| compound | space group | system | functional | remark | result |
|---|---|---|---|---|---|
| outward diffusion of N at the Pt(111) surface | - | the most weakly bound atom of an adsorbed layer of 10.6 N atoms/nm² (5 per cell), with the others left on the surface, from its most stable site up to 2.15 Å deep to that on the surface | RPBE + harmonic transition-state theory on rescaled rev-vdW-DF2 geometries and vibrations | not checked against measurements | log10 of the rate constant in s⁻¹ (200 °C) -0.3; log10 of the rate constant in s⁻¹ (300 °C) 2.0; log10 of the rate constant in s⁻¹ (400 °C) 3.7 |
| amorphous In-Zn oxide (In:Zn = 2:1) | - | In atom (bonded to 6 O at 2.08 to 2.32 Å), defect-free, quenched sample 8 | r2SCAN with semicore states | such values missed their lab check, which had only other elements; a learned potential made the glass | quadrupole coupling C_Q of ¹¹⁵In -96 MHz |
| amorphous indium-zinc oxide (5:1 In:Zn) | - | O atom (neighbours Zn at 2.07 Å (which has 4 O), In at 2.20 Å (5 O), In at 2.21 Å (6 O), In at 2.27 Å (5 O)), defect-free, quenched sample 3, 1 eV broadening, energy scale calibrated to ZnO's measured peak | r2SCAN with half a core hole | such values missed their lab check; a learned potential made the glass | onset of the O K-edge absorption (where the cross-section reaches 0.25 Mb) 531.29 eV; centroid of the O K-edge absorption (over 528 to 548 eV) 538.13 eV; peak energy of the O K-edge absorption (1st of 3 peaks) 532.9 eV; peak energy of the O K-edge absorption (2nd of 3 peaks) 535.5 eV; peak energy of the O K-edge absorption (3rd of 3 peaks) 538.2 eV |
| aqueous cleavage of the Ge-O bond of Ge(GeH3)(OH)2-OGeH3 (a cluster model of germanium's native oxide) by water | - | 3 further explicit waters, in pure water, associative path | ωB97M-V/SMD//B3LYP-D4 | this method missed its lab check; the change with temperature is unreliable | Gibbs energy barrier at 80 °C (largest rise from the reactants or any minimum reached first) 101.8 kJ/mol; log10 of the Eyring rate per bond in s⁻¹ (80 °C, in pure water) -2.2; Gibbs energy barrier at 160 °C (largest rise from the reactants or any minimum reached first) 118.0 kJ/mol; log10 of the Eyring rate per bond in s⁻¹ (160 °C, in pure water) -1.3 |
| antipolar orthorhombic Hf0.5Zr0.5O2 (space group Pbca) with substitutional lanthanum at 6.25% of cation sites, charge-compensating vacancies at 1.56% of O sites and uncompensated vacancies at another 3.12% of O sites | - | stress-free, one quasi-random Hf15Zr15La2O61 cell | r2SCAN+rVV10 | not checked against measurements | energy relative to the polar Pca21 phase -9.4 meV per formula unit |
| MoI4(a) → MoI3(a) + I(a) on Si-terminated Mo3Si(110) predosed to a coverage of 7.4 Cl atoms/nm² | - | 1.35 nm² cell | harmonic transition-state theory on r2SCAN+rVV10//rev-vdW-DF2 | the same calculation in rev-vdW-DF2 missed its lab check on clean surfaces' barriers; the layer rearranges into a higher form than its reference, and a lower one may exist; any barrier to entering the layer is left out; may be too fast, as any rise to the separated fragments isn't counted | log10 of the reaction probability per collision from the gas (300 °C, if the layer doesn't block it) -0.1 |
| amorphous In-Ga-Zn-O (In:Ga:Zn = 1:4:1) | - | 12 Zn atoms, defect-free, quenched sample 5 | r2SCAN | not checked against measurements; a learned potential made the glass | mean initial-state Zn 1s binding-energy shift (of the 7 bonded to 4 O, relative to the mean of all) 0.11 eV; mean initial-state Zn 1s binding-energy shift (of the 5 bonded to 5 O, relative to the mean of all) -0.15 eV |
| H_O (one H on an O site) in amorphous In-Ga-Mg oxide with In:Ga:Mg = 1:1:1 | - | mean over sites | HSE06 | a learned potential made the glass; not checked against measurements; the RPA puts such levels lower in energy; some of its traps are shallow in r2SCAN, and may ionise in a larger cell | transition level below conduction band (+1/-1) -0.28 eV; transition level below conduction band (+1/-1, after any downhill hop at each charge) -0.42 eV |
| ZrB2 | P6/mmm | interstitial Re atom | optB86b-vdW on r2SCAN geometries | not checked against measurements; may not be converged with the cell's size; it pushes an atom of B off its site | solution energy (against bulk Re) 10.84 eV |
| aqueous oxidation of the Si-Sb bond of SiH2(OH)-SbH2 (a cluster model of antimony-doped silicon) by ClO⁻ | - | 3 further explicit waters, etchant at 1 mol/L, one-step oxidation | DLPNO-CCSD(T)/CBS//B3LYP-D4 plus ωB97M-V/SMD solvation | this method missed its lab check; only the oxidant's O transfer was searched, and its Cl transfer may be much faster | Gibbs energy barrier at 25 °C (largest rise from the reactants or any minimum reached first) 38.2 kJ/mol; log10 of the Eyring rate per bond in s⁻¹ (25 °C, 1 mol/L of etchant) 6.1 |
| bare Mo(110) | - | surface Mo atom (bonded to 2 H and 10 Mo; level with the adsorbate-free surface's top heavy atom) beside reacted SiH3 (split into SiH (on Mo) and 2 × H (on Mo)), coverage 0.89 per nm² | PBEsol ΔSCF on r2SCAN+rVV10 geometries | its lab check passed, but had no case like this; other products may be lower | core-level Mo 3d5/2 binding energy (from the Fermi level, calibrated to one measured line) 227.80 eV; core-level Mo 3d5/2 binding-energy shift (relative to the substrate's own line) -0.10 eV |
| a single W adatom on Al(111) with Pd in a quarter of its top layer | - | - | RPBE | the same calculation in r2SCAN+rVV10 missed its lab check on metal adatoms; the adatom is metastable, as it's lower once it enters or rearranges the surface; the adatom is partly embedded, or the surface buckles under it; functionals disagree on its spin; the added element's arrangement is assumed | adsorption energy from the free atom (negative if bound) -4.382 eV |
| ZnTe | F-43m | C on Zn's site, neutral, 1e20 defects/cm³ | HSE06 (partly with r2SCAN force constants) + T-matrix and Boltzmann transport | the same calculation in r2SCAN missed its lab check; from a small supercell, whose images affect the defect strongly | mean phonon-defect scattering rate from the mass change alone (0.5 THz) 0.016 ns⁻¹; mean phonon-defect scattering rate from the mass change alone (1 THz) 0.36 ns⁻¹; mean phonon-defect scattering rate from the mass change alone (1.5 THz) 4.0 ns⁻¹; mean phonon-defect scattering rate from the mass change alone (2 THz) 19 ns⁻¹ |
| CH3 adsorbed on Al-terminated θ-CuAl2(001) precovered with 3.3 dmap per nm² | - | 1.83 nm² cell, dmap: 1-dimethylamino-2-propoxide | r2SCAN+rVV10//rev-vdW-DF2 | the same calculation in rev-vdW-DF2 missed its lab check on clean surfaces; the clean surface's cell may differ in width | change in adsorption energy from the clean surface (positive if weaker) -0.17 eV |
| initially bare β-Si3N4(10-10), after adsorbing 4.5 HBr per nm² | - | reaction HBr(g) → HBr(surface, split or whole), 1.32 nm² cell | rev-vdW-DF2//r2SCAN+rVV10 | not checked against measurements; a rebuilt layer, which a real surface needn't reach | mean reaction energy (from zero up to this coverage) -3.43 eV; mean reaction energy (from 3.0 per nm² up to this coverage) -2.40 eV |
| amorphous In-Ga-Zn-O (In:Ga:Zn = 2:1:1) | - | metal with a share of the trapped electrons at an O vacancy (charge 0) | r2SCAN ΔSCF | not checked against measurements; a learned potential made the glass; some sites may ionize in a larger cell | core-level Ga 2p binding-energy shift (relative to its element's mean in the defect-free film, mean over 21 sites where that is Ga) -0.28 eV; core-level Ga 2p binding-energy shift (relative to its element's mean in the defect-free film, lowest of 21 sites where that is Ga) -0.77 eV; core-level Ga 2p binding-energy shift (relative to its element's mean in the defect-free film, highest of 21 sites where that is Ga) 0.10 eV; scatter (1σ) of the core-level Ga 2p binding-energy shift (over 21 sites where that is Ga) 0.24 eV; core-level Ga 2p binding-energy shift (relative to its element's mean in the defect-free film, mean over the 18 sites where it's bonded to 3 O) -0.32 eV; core-level Ga 2p binding-energy shift (relative to its element's mean in the defect-free film, mean over the 3 sites where it's bonded to 4 O) -0.09 eV |